Compound	System	Theory	Remark	Isotropic part of the 75As hyperfine tensor at the atom with the largest spin, charge state -1 [MHz]
As dangling bond (back-bonded to two Ga and one In) with added F near the Al2O3/In0.5Ga0.5As(110) interface	1.0 Å deep in In0.5Ga0.5As from interface 2, the bottom (110) face of In0.5Ga0.5As in contact with Al2O3	HSE06	one site in one model; the passivant doesn't stay bonded at the defect; the defect moves or rebonds away from this site; its depth differs with its charge; this method missed its lab check	46.1